DFT results

1. trigonal ordered Hf0.5Ti0.5S2 (No. 164), +3.6% biaxial strain in the (0001) plane, other dimensions held: rev-vdW-DF2 computed band gap E_g 0.32 eV
2. cubic Li2PtSb (No. 216): DFT (r2SCAN) λ_e-ph 0.545, conduction-electron mean free path at 300 K 7.435 nm